Calculated properties

compound & space group & case & theory & remark & surface formation energy [J/m2] & experiment \\
\hline
rutile TiO$_2$ (001) surface & P4$_2$/mnm & film 7.4 angstroms in thickness & SevenNet-l3i5 (machine-learned potential) & - & 1.5 & TiO2 (rutile, P42/mnm): mean surface energy = 2.2 J/m² (surface enthalpy) \\
AlIn$_2$Sc$_2$N$_5$ (010) surface & Imm2 & film 6.8 angstroms in thickness & PBEsol & - & 1.0 & - \\
NbVO$_4$ (100) surface & Imm2 & film 5.9 angstroms in thickness & PBEsol & - & 0.5 & - \\
stishovite (SiO$_2$) & P4$_2$/mnm & (001) surface plane, film 6.7 angstroms in thickness & PBEsol & - & 3.0 & SiO2 (phase not stated): mean surface energy = 0.287 J/m² \\
fluorite-type Al$_2$Pt (111) surface & Fm$\bar{3}$m & film 13.6 angstroms in thickness & revPBE & - & 1.1 & - \\
ordered Zr$_{0.5}$Hf$_{0.5}$N (110) surface & P4/mmm & film 11.3 angstroms in thickness & r2SCAN & - & 1.6 & - \\
C16 CuAl$_2$ (101) surface & - & film 7.5 angstroms in thickness & vdW-DF-cx & doubtful: it includes the strain energy of another functional's geometry & 1.5 & - \\
wurtzite ZnS (10$\bar{1}$0) surface & P6$_3$mc & film 9.7 angstroms in thickness & PBE & doubtful: it includes the strain energy of another functional's geometry & 0.4 & - \\
VNb$_2$CN$_2$ (110) surface & I4/mmm & film 4.3 angstroms in thickness & PET-OMat-S (machine-learned potential) & - & 1.1 & - \\
CuAgO$_2$ (010) surface & C2/m & film 8.5 angstroms in thickness & PBE & - & 1.2 & - \\
rock salt CdS (001) surface & - & film 13.5 angstroms in thickness & PBE & doubtful: it includes the strain energy of another functional's geometry & 0.2 & - \\
NiCoGeSi (010) surface & Pmc2$_1$ & film 5.8 angstroms in thickness & PET-OMat-S (machine-learned potential) & - & 1.9 & - \\
CuO (101) surface & P4$_2$/mmc & film 10.1 angstroms in thickness & PBEsol & - & 0.8 & - \\
monoclinic ordered PbS$_{0.25}$Se$_{0.25}$Te$_{0.5}$(010) surface & C2/m & 4.4 Å film & PBEsol & - & 0.3 & - \\
Sc2CSe & R-3m & (11-20) surface, 7.0 Å film & PBE & - & 1.4 & - \\
TiW5 & Cmmm & (010) surface, 20.2 Å film & EAM (force field) & - & 2.7 & - \\
CrTi$_2$N$_3$ (10$\bar{1}$0) surface & P$\bar{3}$m1 & film 5.1 angstroms in thickness & LDA & doubtful: it includes the strain energy of another functional's geometry & 3.1 & - \\
Ba$_2$OS (11$\bar{2}$0) surface & R$\bar{3}$m & film 6.2 angstroms in thickness & PBEsol & - & 0.7 & - \\
Si2CGe & R3m & (11-20) surface, 6.9 Å film & MACE-MPA-0 (machine-learned potential) & - & 0.7 & - \\
PtK$_2$C$_2$ (11$\bar{2}$0) surface & P$\bar{3}$m1 & film 5.1 angstroms in thickness & PBEsol & - & 0.3 & - \\
rock salt BaO (001) surface & - & film 13.7 angstroms in thickness & WC & doubtful: it includes the strain energy of another functional's geometry & 0.4 & - \\
ZnBeO$_2$ (110) surface & I$\bar{4}$2d & film 4.6 angstroms in thickness & PBE & - & 1.1 & - \\
Al$_2$NiCo (100) surface & P2$_1$ & film 9.1 angstroms in thickness & r2SCAN & - & 2.0 & - \\
ordered Hf$_{0.5}$Ti$_{0.5}$Ge (010) surface & P2$_1$/m & film 11.4 angstroms in thickness & revPBE & doubtful: it includes the strain energy of another functional's geometry & 1.3 & - \\
ordered CoGe$_{0.5}$Si$_{0.5}$ (001) surface & P2$_1$ & film 9.1 angstroms in thickness & PET-OMat-S (machine-learned potential) & - & 1.7 & - \\
AgLi$_2$Br$_3$ (010) surface & C2/m & film 18.0 angstroms in thickness & PBE+D3(BJ) & doubtful: it includes the strain energy of another functional's geometry & 0.4 & - \\
AlGa$_2$PAs$_2$ (010) surface & Imm2 & film 5.9 angstroms in thickness & PBEsol+D3 & - & 0.9 & - \\
Mg2CdZnO4 & P3m1 & (11-20) surface, 6.6 Å film & LDA & - & 1.2 & - \\
zinc blende InSb (110) surface & F$\bar{4}$3m & film 14.1 angstroms in thickness & MACE-MPA-0+D3(BJ) (machine-learned potential) & - & 0.6 & - \\
NbMo & Pm-3m & (110) surface, 11.4 Å film & PET-OMat-S (machine-learned potential) & - & 2.5 & - \\
Li$_2$HOI (001) surface & Pnma & film 9.7 angstroms in thickness & MACE-MPA-0 (machine-learned potential) & - & 0.2 & - \\
hcp Hf (11$\bar{2}$0) surface & - & film 6.4 angstroms in thickness & PET-MAD-S 1.6 (machine-learned potential) & - & 2.1 & - \\